Calculated properties

Compound, Theory, Structural energy difference relative to the P3121 form [meV/atom]
beta-quartz BeF2, DFT (r2SCAN), 8.39